Computed values

compound & space group & case & method & remark & result \\
\hline
Ba2Ca2Sn3O10 & Cmce & - & HSE06 hybrid DFT & - & computed band-gap energy 3.3 eV \\
Hg4CdTeS4 & I-4 & - & HSE06 hybrid DFT & - & computed band-gap energy 0.6 eV \\
ScPtAl & Imma & - & r²SCAN, from the Fermi surface & - & directionally averaged Drude plasma energy 4.51 eV \\
GeSiB5 & Cm & - & r2SCAN meta-GGA & - & ρ 3.41 g/cm³; energy relative to competing phases 34 meV/atom; cohesive energy of the solid 5.62 eV/atom \\
Ta6AuC4Sb & Pmmn & - & r2SCAN meta-GGA & - & volume 14 Å³ per atom \\
K2SnCl4 & Cc & - & r2SCAN meta-GGA & - & ρ 2.72 g/cm³; energy relative to competing phases 2 meV/atom; cohesive energy of the solid 3.24 eV/atom \\
Ni4SnGe & P21/m & (001) surface, no spin & r2SCAN meta-GGA & - & electron work function 4.5 eV \\
Mn2CoSn & Imm2 & (010) surface & r2SCAN meta-GGA & - & surface energy per unit area 1.3 J m⁻² \\
Zr2WCd2 & I4/mmm & - & r2SCAN meta-GGA & - & ρ 9.54 g/cm³; energy relative to competing phases 120 meV/atom; cohesive energy of the solid 4.32 eV/atom; DOS at EF 0.59 per eV per atom \\
Pa2CuAu3 & Imm2 & - & r2SCAN meta-GGA & - & computed band-gap energy 0.0 eV \\
SrNd2Ga2O7 & Cmcm & - & r2SCAN meta-GGA & - & formation energy from the elements -3.0 eV/atom \\
PbCu2TiS4 & P3121 & - & HSE06 hybrid DFT & - & formation energy from the elements -0.8 eV/atom \\
YVRu2 & P4/mmm & - & r2SCAN meta-GGA & the magnetic order is undecided & site magnetic moment (max.) 0.20 μB; μ0M 0.04 T; absolute spin polarisation at the Fermi level 48 %; FM stabilisation energy against the most favourable competing order 3 meV per magnetic atom \\
Ta7C6Bi2 & P-3m1 & - & r2SCAN meta-GGA & - & formation energy from the elements -0.5 eV/atom \\
La4RuGaTe2 & R-3m & - & r2SCAN meta-GGA & - & bulk modulus K 57 GPa \\
WFeGe & F-43m & - & r2SCAN meta-GGA & - & ρ 11.88 g/cm³; energy relative to competing phases 75 meV/atom; cohesive energy of the solid 5.46 eV/atom \\